{"formula": "regular Si-Si bond near the interface of SiO2 on relaxed Si0.25Ge0.75(001)", "case": "0.7 Å into the Si0.25Ge0.75 from interface 2, total charge 0, reaction: Si-Si + H2 → Si-H + H-Si", "xc": "r²SCAN + harmonic transition-state theory", "remark": "one path at one site in one model; a route with other bond changes is lower; only H's modes are counted; no tunnelling; not checked against measurements", "hydrogen/deuterium rate ratio of the forward reaction at 125 °C": 2.9, "hydrogen/deuterium rate ratio of the forward reaction at 400 °C": 2.3, "reverse H/D kinetic isotope effect at 125 °C": 2.3, "reverse H/D kinetic isotope effect at 400 °C": 1.8}
{"formula": "Si_2O≡Si dangling bond near the interface in Si(001)/SiO2/HfO2", "case": "0.5 Å into the Si from interface 4, the lower (001) face of Si against SiO2, total charge 0, reaction: Si-H + H2S → Si-SH + H2", "xc": "r²SCAN + harmonic transition-state theory", "remark": "one path at one site in one model; only H's modes are counted; no tunnelling; not checked against measurements", "hydrogen/deuterium rate ratio of the forward reaction at 125 °C": 2.2, "hydrogen/deuterium rate ratio of the forward reaction at 400 °C": 1.6}
{"formula": "near-interface oxygen vacancy in a-Al2O3/a-InGa3Zn2O8", "case": "1.7 Å into the amorphous InGa3Zn2O8 from interface 2, total charge +1, reaction: H in the O vacancy → the vacancy + H on a nearby anion", "xc": "r²SCAN + harmonic transition-state theory", "remark": "one path at one site in one model; an end point may not be fully relaxed; only H's modes are counted; no tunnelling; not checked against measurements", "hydrogen/deuterium rate ratio of the forward reaction at 125 °C": 1.8, "hydrogen/deuterium rate ratio of the forward reaction at 400 °C": 1.5}
{"formula": "nitrogen dangling bond with two Si back-bond neighbors near the interface between nitrided SiO2 and Si(110)", "case": "0.3 Å into the amorphous SiO2 from interface 2, total charge 0, reaction: N-H → bare N + H in a nearby bond", "xc": "r²SCAN + harmonic transition-state theory", "remark": "one path at one site in one model; only H's modes are counted; no tunnelling; not checked against measurements", "hydrogen/deuterium rate ratio of the forward reaction at 125 °C": 4.6, "hydrogen/deuterium rate ratio of the forward reaction at 400 °C": 2.6, "reverse H/D kinetic isotope effect at 125 °C": 2.1, "reverse H/D kinetic isotope effect at 400 °C": 1.7}
{"formula": "silicon dangling bond backed by one germanium, one oxygen and one silicon atom near the interface of HfO2/SiO2 on Si0.75Ge0.25(001) strained to the silicon lattice", "case": "0.6 Å into the Si0.75Ge0.25 from interface 1, the upper (001) face of Si0.75Ge0.25 against SiO2, total charge 0, reaction: Si-H + HCl → Si-Cl + H2", "xc": "r²SCAN + harmonic transition-state theory", "remark": "one path at one site in one model; an end point may not be fully relaxed; only H's modes are counted, with one too many at the saddle; no tunnelling; not checked against measurements", "hydrogen/deuterium rate ratio of the forward reaction at 125 °C": 1.0, "hydrogen/deuterium rate ratio of the forward reaction at 400 °C": 1.0, "reverse H/D kinetic isotope effect at 125 °C": 1.0, "reverse H/D kinetic isotope effect at 400 °C": 1.1}
{"formula": "an O vacancy near the interface of orthorhombic Hf0.5Zr0.5O2(100) on amorphous SiO2", "case": "1.8 Å into the orthorhombic Hf0.5Zr0.5O2 from interface 1, total charge +1, reaction: H in the O vacancy → the vacancy + H on a nearby anion", "xc": "r²SCAN + harmonic transition-state theory", "remark": "one path at one site in one model; only H's modes are counted; no tunnelling; not checked against measurements", "hydrogen/deuterium rate ratio of the forward reaction at 125 °C": 1.2, "hydrogen/deuterium rate ratio of the forward reaction at 400 °C": 1.3, "reverse H/D kinetic isotope effect at 125 °C": 3.6, "reverse H/D kinetic isotope effect at 400 °C": 2.4}
{"formula": "a regular In-O bond near the interface of amorphous SiO2 on amorphous InGaZnO4 (model 2)", "case": "0.4 Å into the amorphous SiO2 from interface 1, total charge 0, reaction: In-O + H2O → In-OH + H-O", "xc": "r²SCAN + harmonic transition-state theory", "remark": "one path at one site in one model; the bonds that change differ from those named; an end point may not be fully relaxed; the start differs between HSE06 and r2SCAN; only H's modes are counted, with one too many at the saddle; no tunnelling; not checked against measurements", "hydrogen/deuterium rate ratio of the forward reaction at 125 °C": 1.2, "hydrogen/deuterium rate ratio of the forward reaction at 400 °C": 1.1}
{"formula": "a Ga dangling bond (backed by three N) near the interface of SiO2 on the polar faces of Al0.25Ga0.75N", "case": "0.6 Å into the Al0.25Ga0.75N from interface 1, the metal face, (0001), of Al0.25Ga0.75N against SiO2, total charge 0, reaction: Ga• + H2O → Ga-OH + H", "xc": "r²SCAN + harmonic transition-state theory", "remark": "one path at one site in one model; the released atom ends up bonded, not free; may include a change elsewhere in the stack; the reactants have a lower arrangement; only H's modes are counted, with one too many at the saddle; no tunnelling; not checked against measurements", "hydrogen/deuterium rate ratio of the forward reaction at 125 °C": 4.3, "hydrogen/deuterium rate ratio of the forward reaction at 400 °C": 2.0}
{"formula": "O vacancy near the interface of amorphous Al2O3 on the (001) surface of bixbyite In2O3", "case": "4.8 Å into the bixbyite In2O3 from interface 2, total charge 0, reaction: the O vacancy + H2 → 2 H on its cations", "xc": "r²SCAN + harmonic transition-state theory", "remark": "one path at one site in one model; only H's modes are counted; no tunnelling; not checked against measurements", "hydrogen/deuterium rate ratio of the forward reaction at 125 °C": 4.7, "hydrogen/deuterium rate ratio of the forward reaction at 400 °C": 2.8, "reverse H/D kinetic isotope effect at 125 °C": 1.9, "reverse H/D kinetic isotope effect at 400 °C": 1.6}
{"formula": "an N vacancy near the interface of Si3N4 on the polar faces of Al0.25Ga0.75N", "case": "3.9 Å into the Al0.25Ga0.75N from interface 1, the metal face, (0001), of Al0.25Ga0.75N against Si3N4, total charge +2, reaction: H in the N vacancy → the vacancy + H on a nearby anion", "xc": "r²SCAN + harmonic transition-state theory", "remark": "one path at one site in one model; only H's modes are counted; no tunnelling; not checked against measurements", "hydrogen/deuterium rate ratio of the forward reaction at 125 °C": 1.3, "hydrogen/deuterium rate ratio of the forward reaction at 400 °C": 1.4}
{"formula": "dangling bond of N3≡Ga• type near the Si3N4 interface with both polar faces of GaN", "case": "0.6 Å into the GaN from interface 1, the Ga face, (0001), of GaN against Si3N4, total charge 0, reaction: Ga-H + H′2 → Ga-H′ + HH′", "xc": "r²SCAN + harmonic transition-state theory", "remark": "one path at one site in one model; the H2 is bound to the site; only H's modes are counted, with one too many at the saddle; no tunnelling; not checked against measurements", "hydrogen/deuterium rate ratio of the forward reaction at 125 °C": 0.9, "hydrogen/deuterium rate ratio of the forward reaction at 400 °C": 1.0}
{"formula": "an O vacancy near the interface of SiO2 on the polar faces of 4H-SiC", "case": "5.2 Å into the amorphous SiO2 from interface 1, the Si face, (0001), of 4H-SiC against SiO2, total charge 0, reaction: Si-Si + H2 → Si-H + H-Si", "xc": "r²SCAN + harmonic transition-state theory", "remark": "one path at one site in one model; only H's modes are counted; no tunnelling; not checked against measurements", "hydrogen/deuterium rate ratio of the forward reaction at 125 °C": 1.7, "hydrogen/deuterium rate ratio of the forward reaction at 400 °C": 1.9, "reverse H/D kinetic isotope effect at 125 °C": 2.6, "reverse H/D kinetic isotope effect at 400 °C": 1.9}